Computed values

Formula	Space group	Case	Method	Remark	Shortest C–Bi bond length, q = -1 [Å]	C off-site displacement, q = -1 [Å]	Shortest C–Bi bond length, q = -2 [Å]	C off-site displacement, q = -2 [Å]
Bi3SbTe6	R-3m	carbon atom occupying a tellurium lattice site, ordered alloy, Wyckoff position 6c coordinated by 3 Bi atoms at 3.07 Å on average	DD-RSH-CAM	-	2.32	0.98	2.25	0.74
rhombohedral Bi2Se3	R-3m	carbon atom occupying a selenium lattice site, substitutional on Wyckoff letter c (multiplicity 6), bismuth coordination number 3, mean neighbour distance 2.85 Å	r2SCAN+rVV10	this charge state isn't settled	2.32	0.66	2.23	0.55